Calculated properties

compound & system & functional & remark & result \\
\hline
the reaction MoOF4* + SiH3* → MoOF3* + SiH3F* on Mo(110) & - & r2SCAN+rVV10//rev-vdW-DF2 & this method puts whole depositions too far uphill & reaction energy relative to isolated adsorbed species, without coadsorbate interactions -0.73 eV \\
the reaction NH2* → NH* + H* on Ru(0001) precovered with 9.8 NH per nm² & 1.02 nm² cell & rev-vdW-DF2 & not checked against measurements; the layer rearranges into a higher form than its reference, and a lower one may exist & reaction energy relative to isolated adsorbed species, without coadsorbate interactions 0.04 eV \\
the reaction acac* + N2H4* → Hacac* + NH2NH* on Ir(111) & Hacac: acetylacetone (enol), acac: acetylacetonate & RPBE//rev-vdW-DF2 & not checked against measurements & reaction energy relative to isolated adsorbed species, without coadsorbate interactions -0.09 eV \\
dried non-crystalline SiO$_2$ featuring exposed, strained Si sites and free OH groups at an areal density of 1.4 nm⁻² & reaction O-H* + SiHCl3 → O-SiHCl2* + HCl, 1.45 nm² cell & ωB97M-V//r2SCAN+rVV10 & not checked against measurements; one patch of a glass that a learned potential made; the slab has a lower form & ΔE$_{rxn}$ (separated reactants → adsorbed products) -0.83 eV; reaction energy between isolated reactants and isolated products -0.60 eV; gaseous product desorption energy 0.23 eV \\